DFT results

amorphous InGaZnO4 of low density (5.24 g/cm³), O atom (neighbours Ga at 1.88 Å (which has 4 O), Ga at 1.90 Å (4 O), Zn at 1.98 Å (4 O)), defect-free, quenched sample 2, 1 eV broadening, energy scale calibrated to ZnO's measured peak
functional: r2SCAN with a full core hole
remark: not checked against measurements; a learned potential made the glass
O K-edge absorption cross section at the 1st of 3 peaks: 1.02 Mb
oxygen K-edge photoabsorption cross section at peak 2 of 3: 0.94 Mb
peak absorption cross section σ_peak at the oxygen K edge (3rd peak out of 3): 0.36 Mb